Within PET-OMat-S (machine-learned potential), Cl substituting for S (site 1 of 2) in Pb7S3Se4 (space group C2/m) (1 in 9) is found to have an energy of substitution of -0.88 eV.
A Pb_Si center (next to 4 Ge) in triclinic Sn3Ge8Si3 (space group P1) (1 in 6) was studied in DFT-LDA, where its energy of substitution equals 0.39 eV.
Within PET-OMat-S (machine-learned potential), Ni3Ge (space group Pmmn) is found to have a heat of formation of -0.24 eV per atom. In experiments on Ni3Ge (Pm-3m), the formation enthalpy is -117 kJ/mol.
Within GGA-PBEsol, monoclinic InSn3Bi (space group P2_1/m) is found to have a lowest zone-center optical phonon frequency (negative if imaginary) of 20.86 1/cm.